Calculated properties

compound & symmetry & theory & remark & hole mobility along c, where the crystal is tetragonal, trigonal or hexagonal [cm²/(V s)] \\
\hline
MoTe2 & R3m, #160 & PBEsol, with HSE06's band energies & not converged & 19 \\